First-principles data

We ran DFT-r2SCAN on a neutral Ge vacancy (site 3 of 3) in Si5Ge3Sn2 [Imm2] (30-atom cell, from the pure elements) and found that its defect formation energy is 3.5 eV.

We ran PET-OMat-S (machine-learned potential) on the Pd(Y)^0 defect in Ga3Pd2Y2 [C2/m, #12] (28-atom supercell, referenced to the pure elements) and found that its defect formation energy is 1.3 eV.

When the Vac(Co)^0 defect (next to 12 Ni) in Co3Ni7 [C2/m, #12] (30-atom host supercell, Ni-rich regime) is calculated with MACE-MPA-0 (machine-learned potential), the defect formation energy is 1.4 eV.

We ran DFT-r2SCAN on a neutral Fe vacancy (site 1 of 2) in ZnFePO5 [P-1] (32-atom cell, from the pure elements) and found that its defect formation energy is 5.1 eV.